Task: estimate the r2SCAN+rVV10 result for the sulfur vacancy near the interface between hexagonal BN and monolayer MoS2 (1.5 Å into the monolayer MoS2 from interface 1, total charge 0, reaction: the S vacancy + H2 → 2 H on its cations) (remark: one path at one site in one model; may include a change elsewhere in the stack; a lower spin state wasn't relaxed; not checked against measurements).
Answer: E_a,fwd 0.38 eV and E_TS − E_FS 0.96 eV

Q: What does r2SCAN+rVV10 give for ordinary Hf–O bond in the vicinity of the interface of amorphous HfO2 on amorphous In2O3 (2.0 Å into the amorphous HfO2 from interface 1, total charge 0, reaction: Hf-O + H2O → Hf-OH + H-O) (remark: one path at one site in one model; the bonds that change differ from those named; may include a change elsewhere in the stack; not checked against measurements)?
A: The E_a,fwd is 1.30 eV, the E_TS − E_FS is 1.37 eV and the E_FS − E_IS is -0.07 eV.

Q: What does r2SCAN+rVV10 give for a regular Hf-O bond near the interface of amorphous HfO2 on amorphous InGaZnO4 (2.3 Å into the amorphous HfO2 from interface 1, total charge 0, reaction: Hf-O + H2 → Hf-H + H-O) (remark: one path at one site in one model; not checked against measurements)?
A: The E_a,fwd is 0.37 eV, the E_TS − E_FS is 0.34 eV and the E_FS − E_IS is 0.03 eV.

Q: What does HSE06 give for a regular Zn-O bond near the interface of amorphous SiO2 on amorphous InGaZnO4 (0.6 Å into the amorphous SiO2 from interface 1, total charge 0, reaction: among the atoms of Zn-O + NH3, a step that breaks In-O, In-O, Zn-O, Zn-O, Zn-O, Si-N and N-H and forms In-O, Zn-N, Zn-O, Zn-N and O-H) (remark: one path at one site in one model; a more direct path may be much lower; may include a change elsewhere in the stack; not checked against measurements)?
A: The E_a,fwd is 4.21 eV and the E_TS − E_FS is 1.78 eV.